Simulation summary

ZnAl<sub>2</sub>Te<sub>4</sub>(100) (I-4)/InGaO<sub>3</sub>(11-20) (P6<sub>3</sub>/mmc) heterojunction | r2SCAN+rVV10 with HSE06 band edges | valence band lineup (ZnAl<sub>2</sub>Te<sub>4</sub> measured from InGaO<sub>3</sub>) 0.729 eV | conduction band lineup (ZnAl<sub>2</sub>Te<sub>4</sub> measured from InGaO<sub>3</sub>) -0.371 eV
R3m GeTe(11-20) on P63/m Ba4Ta2O9(0001) | r2SCAN+rVV10 with HSE06 band edges | valence band lineup (GeTe measured from Ba<sub>4</sub>Ta<sub>2</sub>O<sub>9</sub>) 0.314 eV | conduction band lineup (GeTe measured from Ba<sub>4</sub>Ta<sub>2</sub>O<sub>9</sub>) -4.58 eV
AlGaN<sub>2</sub>(100) (Pmc2<sub>1</sub>) [wurtzite (11-20)]/WO<sub>3</sub>(001) (P4/nmm) heterojunction | r2SCAN+rVV10 with HSE06 band edges | valence band lineup (AlGaN<sub>2</sub> measured from WO<sub>3</sub>) 1.53 eV | conduction band lineup (AlGaN<sub>2</sub> measured from WO<sub>3</sub>) 4.26 eV
Fm-3m K2Te(111) on Fd-3m Si(111), fit 2 | r2SCAN+rVV10 with HSE06 band edges | valence band lineup (K<sub>2</sub>Te measured from Si) -2.19 eV | conduction band lineup (K<sub>2</sub>Te measured from Si) -0.523 eV
HfO<sub>2</sub>(111) (P2<sub>1</sub>/c)/AgCu<sub>2</sub>PS<sub>4</sub>(010) (Pmn2<sub>1</sub>) heterojunction | r2SCAN+rVV10 with HSE06 band edges | valence band lineup (HfO<sub>2</sub> measured from AgCu<sub>2</sub>PS<sub>4</sub>) -2.34 eV | conduction band lineup (HfO<sub>2</sub> measured from AgCu<sub>2</sub>PS<sub>4</sub>) 0.826 eV
BaZnOS(010) (Cmcm)/AlP(100) (F-43m) heterojunction | r2SCAN+rVV10 with HSE06 band edges | valence band lineup (BaZnOS measured from AlP) -1.59 eV | conduction band lineup (BaZnOS measured from AlP) -0.479 eV
CaCd<sub>2</sub>As<sub>2</sub>(0001) (P-3m1)/PbS(111) (Fm-3m) heterojunction, lattice match 2 | r2SCAN+rVV10 with HSE06 band edges | valence band lineup (CaCd<sub>2</sub>As<sub>2</sub> measured from PbS) 0.331 eV | conduction band lineup (CaCd<sub>2</sub>As<sub>2</sub> measured from PbS) 0.793 eV
SrTiO<sub>3</sub>(110) (Pm-3m)/AgCoO<sub>2</sub>(10-10) (P6<sub>3</sub>/mmc) heterojunction | r2SCAN+rVV10 with HSE06 band edges | valence band lineup (SrTiO<sub>3</sub> measured from AgCoO<sub>2</sub>) -1.45 eV | conduction band lineup (SrTiO<sub>3</sub> measured from AgCoO<sub>2</sub>) -0.912 eV
InSb(111)B (F-43m)/La<sub>4</sub>Ti<sub>3</sub>O<sub>12</sub>(0001) (R-3) heterojunction, lattice match 2 | r2SCAN+rVV10 with HSE06 band edges | valence band lineup (InSb measured from La<sub>4</sub>Ti<sub>3</sub>O<sub>12</sub>) 3.62 eV | conduction band lineup (InSb measured from La<sub>4</sub>Ti<sub>3</sub>O<sub>12</sub>) -0.783 eV
CuInTe<sub>2</sub>(001) (I-42d)/SrTiN<sub>2</sub>(001) (P4/nmm) heterojunction | r2SCAN+rVV10 with HSE06 band edges | valence band lineup (CuInTe<sub>2</sub> measured from SrTiN<sub>2</sub>) 0.251 eV | conduction band lineup (CuInTe<sub>2</sub> measured from SrTiN<sub>2</sub>) -0.835 eV
GeSe(100) (Pnma)/AgCu<sub>2</sub>PS<sub>4</sub>(010) (Pmn2<sub>1</sub>) heterojunction | r2SCAN+rVV10 with HSE06 band edges | valence band lineup (GeSe measured from AgCu<sub>2</sub>PS<sub>4</sub>) 0.945 eV | conduction band lineup (GeSe measured from AgCu<sub>2</sub>PS<sub>4</sub>) -0.218 eV
BeS(110) (F-43m)/Sr<sub>3</sub>SiO(100) (Pnma) heterojunction | r2SCAN+rVV10 with HSE06 band edges | valence band lineup (BeS measured from Sr<sub>3</sub>SiO) -3.61 eV | conduction band lineup (BeS measured from Sr<sub>3</sub>SiO) -0.210 eV
CaMg<sub>2</sub>Sb<sub>2</sub>(0001) (P-3m1)/Si<sub>3</sub>Ge(110) (P-4m2) [diamond structure (100)] heterojunction | r2SCAN+rVV10 with HSE06 band edges | valence band lineup (CaMg<sub>2</sub>Sb<sub>2</sub> measured from Si<sub>3</sub>Ge) 0.0260 eV | conduction band lineup (CaMg<sub>2</sub>Sb<sub>2</sub> measured from Si<sub>3</sub>Ge) 0.375 eV
AlNbO<sub>4</sub>(110) (C2/m)/Sr<sub>2</sub>SnS<sub>4</sub>(100) (Ama2) heterojunction | r2SCAN+rVV10 with HSE06 band edges | valence band lineup (AlNbO<sub>4</sub> measured from Sr<sub>2</sub>SnS<sub>4</sub>) -1.67 eV | conduction band lineup (AlNbO<sub>4</sub> measured from Sr<sub>2</sub>SnS<sub>4</sub>) -0.136 eV
Pnnm Bi2O2S(021) on R-3m Ba2PCl(0001) | r2SCAN+rVV10 with HSE06 band edges | valence band lineup (Bi<sub>2</sub>O<sub>2</sub>S measured from Ba<sub>2</sub>PCl) -1.47 eV | conduction band lineup (Bi<sub>2</sub>O<sub>2</sub>S measured from Ba<sub>2</sub>PCl) -1.94 eV
CrI<sub>3</sub>(0001) (R-3)/MoSe<sub>2</sub>(0001) (P6<sub>3</sub>/mmc) heterojunction | r2SCAN+rVV10 with HSE06 band edges | valence band lineup (CrI<sub>3</sub> measured from MoSe<sub>2</sub>) -0.508 eV | conduction band lineup (CrI<sub>3</sub> measured from MoSe<sub>2</sub>) -0.431 eV
ZrO<sub>2</sub>(111) (Fm-3m)/PbSe(100) (Fm-3m) heterojunction | r2SCAN+rVV10 with HSE06 band edges | valence band lineup (ZrO<sub>2</sub> measured from PbSe) -3.01 eV | conduction band lineup (ZrO<sub>2</sub> measured from PbSe) 1.68 eV
BaAl<sub>2</sub>O<sub>4</sub>(0001) (P6<sub>3</sub>22)/Si(111) (Fd-3m) heterojunction | r2SCAN+rVV10 with HSE06 band edges | valence band lineup (BaAl<sub>2</sub>O<sub>4</sub> measured from Si) -2.48 eV | conduction band lineup (BaAl<sub>2</sub>O<sub>4</sub> measured from Si) 2.04 eV
YNbO<sub>4</sub>(010) (C2/c)/CaMg<sub>2</sub>As<sub>2</sub>(0001) (P-3m1) heterojunction | r2SCAN+rVV10 with HSE06 band edges | valence band lineup (YNbO<sub>4</sub> measured from CaMg<sub>2</sub>As<sub>2</sub>) -4.74 eV | conduction band lineup (YNbO<sub>4</sub> measured from CaMg<sub>2</sub>As<sub>2</sub>) -1.40 eV
CsF(110) (Fm-3m)/CuGaS<sub>2</sub>(110) (I-42d) heterojunction | r2SCAN+rVV10 with HSE06 band edges | valence band lineup (CsF measured from CuGaS<sub>2</sub>) -2.74 eV | conduction band lineup (CsF measured from CuGaS<sub>2</sub>) 2.43 eV
NdBO<sub>3</sub>(100) (Pnma)/LiB<sub>3</sub>O<sub>5</sub>(210) (Pna2<sub>1</sub>) heterojunction | r2SCAN+rVV10 with HSE06 band edges (remark: 4f levels left out) | valence band lineup (NdBO<sub>3</sub> measured from LiB<sub>3</sub>O<sub>5</sub>) 0.915 eV | conduction band lineup (NdBO<sub>3</sub> measured from LiB<sub>3</sub>O<sub>5</sub>) -1.08 eV
R3m GeTe(11-20) on P42/mnm TiO2(110) | r2SCAN+rVV10 with HSE06 band edges | valence band lineup (GeTe measured from TiO<sub>2</sub>) 3.09 eV | conduction band lineup (GeTe measured from TiO<sub>2</sub>) 0.425 eV
CaS(100) (Fm-3m)/WS<sub>2</sub>(0001) (P6<sub>3</sub>/mmc) heterojunction | r2SCAN+rVV10 with HSE06 band edges | valence band lineup (CaS measured from WS<sub>2</sub>) 0.0570 eV | conduction band lineup (CaS measured from WS<sub>2</sub>) 1.95 eV
HfSe<sub>3</sub>(001) (P2<sub>1</sub>/m)/CaF<sub>2</sub>(110) (Fm-3m) heterojunction | r2SCAN+rVV10 with HSE06 band edges | valence band lineup (HfSe<sub>3</sub> measured from CaF<sub>2</sub>) 3.02 eV | conduction band lineup (HfSe<sub>3</sub> measured from CaF<sub>2</sub>) -5.65 eV